optB88-vdW run on MgCr5Te8 (F-43m) finished: magnetization M = 1.1 Bohr magnetons per atom
HSE06 run on PtNi2Cu3 (Cm), (010) facet, slab thickness = 6.5 Å finished: magnetization M = 0.3 Bohr magnetons per atom
PBEsol+SOC run on B2 GdCu, (110) facet, slab thickness = 9.7 Å finished: magnetization M = 3.6 Bohr magnetons per atom
PBEsol run on V3Al (Pm-3n) finished: magnetization M = 0.1 Bohr magnetons per atom
HSE06 run on Ti2Co (I4/mmm) finished: magnetization M = 0.2 Bohr magnetons per atom
PBEsol run on Ta2CrS6 (C2/m) finished: magnetization M = 0.3 Bohr magnetons per atom
r2SCAN run on FePt8 (I4/mmm), (100) facet, slab thickness = 8.3 Å finished: magnetization M = 0.7 Bohr magnetons per atom
LDA run on Zr2VSe6 (R-3) finished: magnetization M = 0.1 Bohr magnetons per atom
LDA run on MnFeAl (I4mm) finished: magnetization M = 0.0 Bohr magnetons per atom
mBEEF run on Mg5VO6 (C2/m) finished: magnetization M = 0.2 Bohr magnetons per atom
PBEsol run on LaPtNi4 (Cmmm) finished: magnetization M = 0.1 Bohr magnetons per atom
PBEsol+SOC run on U2N3 (P-3m1), (0001) surface, 5.7 Å film finished: magnetization M = 0.5 Bohr magnetons per atom